Calculated properties

We ran PBE on Y2Fe3Os in R-3m, No. 166 and found that its formation energy is -0.15 eV/atom.
We ran r²SCAN on Cu4TiS4 in I-42m, No. 121 (spin-unpolarized) and found that its volume is 17.2 Å³/atom.